- In3PAs2 in P3m1: PBEsol (remark: doubtful: the k-mesh, or the interpolation on it, may be too coarse) longitudinal wave speed cL in a polycrystal 4.154 km s⁻¹, transverse elastic wave velocity in the polycrystal 2.157 km s⁻¹, Debye characteristic temperature from elastic data 238.8 K